Calculated properties

a-SiO2 with 1.4 free OH/nm², one impact of a neutral 35 eV Ar atom, incident along the normal, on a line that passes 0.34 Å from O 0.6 Å below the top and 1.46 Å from Si 1.2 Å below the top, slab at 0 K, depths below the host's highest atom, negative above it by r2SCAN molecular dynamics (remark: the total energy wasn't well conserved; one trajectory, not a mean; a learned potential made the glass) => potential energy gain after 1 fs -0.02 eV, potential energy gain after 6 fs 0.16 eV, potential energy gain after 11 fs 2.01 eV, potential energy gain after 16.5 fs 10.17 eV, potential energy gain after 17.8 fs 11.61 eV, potential energy gain after 25.4 fs 9.83 eV
Si(100)-(2×1), with one H on each dimer atom, then modified (H replaced by I: 3.4 per nm²), recoil ejection of I from the surface, kick along the outward normal to the I atom, which has 1 I-Si bond to the surface and is outermost, 1.18 nm² cell at 0 K, one trajectory after a recoil of 4.355 eV by r2SCAN molecular dynamics => potential energy gain after 20.59 fs 0.57 eV, potential energy gain after 42.59 fs 1.35 eV, potential energy gain after 71.19 fs 2.31 eV, potential energy gain after 106.39 fs 3.11 eV, potential energy gain after 152.59 fs 3.36 eV
Cl-dosed clean Cu(111), 9.1 Cl atoms/nm², one impact of a neutral 15 eV Ar atom, incident along the normal, on a line that passes 0.84 Å from Cl 1.6 Å above the top and 0.17 Å from Cu 0.4 Å below the top, slab at 0 K, depths below the host's highest atom, negative above it by r2SCAN molecular dynamics (remark: the total energy wasn't well conserved; one trajectory, not a mean) => potential energy gain after 53.9 fs 5.66 eV, potential energy gain after 70.5 fs 5.06 eV, potential energy gain after 102.9 fs 6.45 eV, potential energy gain after 145.6 fs 8.75 eV, potential energy gain after 203.7 fs 5.76 eV, potential energy gain after 257.3 fs 5.60 eV
hydroxylated monoclinic HfO2(-111) with 2.3 singly coordinated and 2.3 bridging OH per nm², after OH-for-Cl exchange at 3.1 per nm², one impact of a neutral 50 eV Ar atom, incident along the normal, aimed at a point 0.1 Å from the highest Hf atom, on a line that passes 1.87 Å from O at the top and 0.10 Å from Hf 1.0 Å below the top, slab at 0 K, depths below the host's highest atom, negative above it by r2SCAN molecular dynamics (remark: the pseudopotentials make the closest collision's repulsion too high; the total energy wasn't well conserved; one trajectory, not a mean) => potential energy gain after 416.9 fs 12.40 eV
clean (0001)-oriented ruthenium surface, one impact of a neutral 5 eV H atom, incident along the normal, on a line that passes 0.77 Å from Ru at the top and 1.30 Å from Ru 2.0 Å below the top, slab at 0 K, depths below the host's highest atom, negative above it by r2SCAN molecular dynamics (remark: one trajectory, not a mean; leaves out the loss to the electrons, which may be larger) => potential energy gain after 11.6 fs -2.11 eV, potential energy gain after 15 fs -1.92 eV, potential energy gain after 18.4 fs -2.27 eV, potential energy gain after 24.1 fs -0.38 eV, potential energy gain after 28.1 fs -0.11 eV, potential energy gain after 69.4 fs 0.10 eV
AlN(0001) surface with F at three-quarter coverage with respect to the top Al layer, recoil ejection of AlF2 from the surface, kick along the outward normal to the group AlF2 as a whole with ligands that it shared with its neighbours, which has 3 Al-N and 2 F-Al bonds to the surface and whose Al lies 1.69 Å below the highest atom, 1.00 nm² cell at 0 K, one trajectory after a recoil of 18.94 eV by r2SCAN molecular dynamics => potential energy gain after 78.32 fs 11.89 eV, potential energy gain after 100.63 fs 13.74 eV
F-for-OH exchanged (6.9 nm⁻²) reconstructed amorphous InGaZnO4 with OH, recoil ejection of GaF from the surface, kick along the outward normal to the group GaF as a whole with ligands that it shared with its neighbours, which has 3 Ga-O, 1 Ga-F and 1 F-In bonds to the surface and whose Ga lies 1.70 Å below the highest atom, 1.16 nm² cell at 0 K, one trajectory after a recoil of 14.17 eV by r2SCAN molecular dynamics (remark: a learned potential made the glass) => potential energy gain after 9.58 fs 1.82 eV, potential energy gain after 20.52 fs 3.67 eV, potential energy gain after 32.73 fs 5.71 eV, potential energy gain after 46.6 fs 7.06 eV, potential energy gain after 61.71 fs 7.97 eV, potential energy gain after 78.16 fs 9.26 eV